* O vacancy near the SiO2/polar-GaN interfaces, amorphous SiO2 on GaN(000-1) (N face), interface no. 2, 1.4 Å from the interface into the SiO2, site with 2 Si nearest neighbours: r²SCAN (remark: one site in one model; a metastable level in HSE06; the same calculation in HSE06 missed its lab check) +1/0 trap level above the GaN valence band edge 0.72 eV
* interface-adjacent H interstitial in the Al2O3/GaN(0001) heterostructure, 0.6 Å from interface 1 into the amorphous Al2O3 layer, Ga-polar GaN(0001) in contact with a-Al2O3, +1 charge state bonded to 1 O, -1 charge state bonded to 1 Al: r²SCAN (remark: one site in one model; a metastable level in HSE06; its depth differs with its charge; the same calculation in HSE06 missed its lab check) 0/-1 trap level above the GaN valence band edge 0.64 eV